Simulation summary

monoclinic C5H5ClCuN2O3 (C2/c) was studied in r²SCAN+rVV10 shifted to the HSE06 gap, where its refractive index at 589 nm (perpendicular to the bc plane) equals 1.66, its refractive index at 589 nm (along b) equals 1.91 and its refractive index at 589 nm (along c) equals 1.94. Within r²SCAN+U shifted to the HSE06 gap, TiNb3O6 (R-3) is found to have a refractive index at 589 nm (across c) of 3.64 and a refractive index at 589 nm (along c) of 3.25. Within r²SCAN+rVV10 shifted to the HSE06 gap, ZrI2 (P-1) is found to have a refractive index at 589 nm (at 45° from b) of 2.64, a refractive index at 589 nm (at 14° from c) of 2.86 and a refractive index at 589 nm (at 31° from a) of 3.37. monoclinic ScCoRbS3 (P21/m) was studied in r²SCAN shifted to the HSE06 gap, where its refractive index at 589 nm (at 28° from a) equals 2.09, its refractive index at 589 nm (at 50° from c) equals 2.46 and its refractive index at 589 nm (along b) equals 2.48.